At the DSH level, double perovskite MgLa2GeO6 shows a calculated max. energy gap near EF of 7.154 eV and a calculated energy separation between the highest filled and lowest empty states of 7.154 eV. According to r2SCAN+D3(BJ), a free-standing 2D crystal of Zr2SSeTe2 [Pm, #6] (1-layer slab) has an IP of 5.0 eV. According to r2SCAN+D3(BJ), H6SeSBr2 [R3m, #160] (remark: doubtful: it relaxed to a cell whose proportions differ from the given one's by over 8%) has a mean atomic volume of 16 Å3/atom. At the WC level, a (110) slab of V8Ru intermetallic [I4/mmm, #139] (film thickness 18.8 Å) shows a vacuum work function of 4.4 eV. According to r²SCAN, the (11-20) surface of YbAl2Si2 [P-3m1] (4.1 Å film) has an electron affinity of 3.9 eV. At the r2SCAN+D3(BJ)-ATM level, O substituting for N (site 1 of 4) in GaAl2N3 [C2/m] (1 in 18) (remark: doubtful: it includes the strain energy of another functional's geometry) shows an energy of substitution of -0.2 eV. According to HSE06+D3, a free-standing 2D crystal of calcium iodide CaI2 [R-3m, #166] (2 monolayers) has a cleavage energy Ecl of 0.1 J/m². At the r2SCAN+D3(BJ) level, the (100) surface of Cd3SnSe4 [I-42m] (12.5 Å film) shows an electron affinity of 4.8 eV.